1. phosphorus, Ge_P in a sheet, 1-in-32 replacement: HSE06@PBE electron affinity 5.05 eV
2. α-bismuth(112̄0) slab, 6.9 Å thick: DFT (PBEsol) electron affinity 4.12 eV
3. GeSc2Te4 (space group I-4m2), (100) surface, 8.9 Å film: DFT (PBE) electron affinity 4.16 eV
4. chalcopyrite magnesium silicon arsenide(110) slab, 10.5 Å thick: DFT-LDA electron affinity 4.48 eV
5. wurtzite MgO (space group P63mc), (10-10) surface, 11.4 Å film: DFT-LDA electron affinity 2.92 eV [experimental value: MgO (Fm-3m): electron affinity = 0.85 eV]
6. GaInAl₄Te₃Se₃, sheet: revPBE electron affinity 3.25 eV
7. ordered Mg₀.₅Zn₀.₅O(112̄0) slab (space group P6̄m2), 3.5 Å thick: DFT (PBEsol) electron affinity 3.31 eV
8. ordered W₀.₅Mo₀.₅N(112̄0) slab (space group P3m1), 5.8 Å thick: DFT (PBE) electron affinity 3.82 eV
9. Mg2SnSiN4 (space group I-4), (100) surface, 9.5 Å film: DFT (PBE) electron affinity 5.30 eV
10. CdZnNa₄S₄(001) slab (space group I222), 10.9 Å thick: r2SCAN meta-GGA electron affinity 2.31 eV
11. Ge2SSe (space group Pmc21), sheet, 2 layers: SCAN (remark: doubtful) electron affinity 3.45 eV
12. HfSSe (space group R3m), sheet, number of layers: 2: PBE0@PBE (remark: doubtful) electron affinity 5.21 eV